Calculated properties

[PBEsol on HSE06 geometries] SiO2-covered Si(001), O vacancy (charge 0; 0.5 Å into the amorphous SiO2 from the interface; nearest its centre are Si at 1.3 Å, Si at 1.4 Å and O at 2.4 Å) in a stack (remark: atoms' shifts narrowly missed their lab check; one small model of the interface): initial-state shift in the 2p binding energy of one silicon atom caused by the defect centered 1.3 Å away = 0.02 eV, initial-state shift in the 2p binding energy of one silicon atom caused by the defect centered 1.4 Å away = -0.13 eV, defect-induced O 1s BE shift without final-state effects (mean of 2 atoms 2.4 Å from the defect center) = 0.07 eV, initial-state shift in the 1s binding energy of one oxygen atom caused by the defect centered 2.5 Å away = 0.07 eV, initial-state shift in the 1s binding energy of one oxygen atom caused by the defect centered 2.6 Å away = 0.04 eV, initial-state shift in the 2p binding energy of one silicon atom caused by the defect centered 3.1 Å away = 0.15 eV